Calculated properties

With RPBE, we obtain for diffusion of Mo along the (11-24)[1-100] symmetric tilt GB in hcp Ru (remark: the same calculation in r2SCAN missed its lab check) an energy of substitutional Mo relative to the lowest-energy Mo configuration there of 0.00 eV, a substitutional molybdenum–ruthenium vacancy pair energy relative to the most stable molybdenum state there of 0.99 eV and a relative energy of the Mo interstitial or interstitialcy, referenced to the most stable Mo state there of 1.19 eV.